Computed values

| Formula | Space group | Case | Method | Theoretical minimum direct energy gap [eV] |
|---|---|---|---|---|
| Ga3NAs2 | I-4m2, no. 119 | (001) biaxial strain, ε = +1.5% | r²SCAN0 | 1.194 |
| TlScLi2S2Se2 | P1, no. 1 | -1.5% [010] uniaxial strain | vdW-DF-cx | 1.871 |
| TiScNO2 | I2_12_12_1, no. 24 | - | r²SCAN+D3(BJ) | 2.068 |
| YMg2SbO6 | R-3, no. 148 | - | r²SCAN+D3(BJ) | 4.847 |